{"compound": "intermediate in the aqueous cleavage of the Ti-N bond of TiF3-NH2 (a cluster model of the oxidised surface of a nitride of Ti) by HF2⁻", "system": "3 further explicit waters, etchant at 1 mol/L, a path on which the metal first binds the new group; at this point: with the bond whole and a new group other than water on the metal", "method": "ωB97M-V/SMD//B3LYP-D4", "Wiberg bond order between the central Ti and the leaving N": 0.35, "IAO net charge q(Ti) of the central atom [e]": 1.64, "net atomic charge of the leaving N from IAO population analysis [e]": -0.79, "Wiberg bond order of the new Ti–O bond": 0.48}
{"compound": "first intermediate in the aqueous cleavage of the Ti-N bond of Ti(OH)3-NHTi(OH)3 (a cluster model of the oxidised surface of a nitride of Ti) by HF2⁻ with NH4⁺", "system": "3 further explicit waters, etchant at 1 mol/L, its parts already together, a path on which the metal first binds the new group; at this point: with the bond whole and a new group other than water on the metal", "method": "ωB97M-V/SMD//B3LYP-D4", "Wiberg bond order between the central Ti and the leaving N": 0.51}